First-principles data

Ir4 Ni1 (100) (I4/m, #87) (slab thickness = 14.9 Å) was studied in r2SCAN meta-GGA, where its workfunction equals 5.0 eV.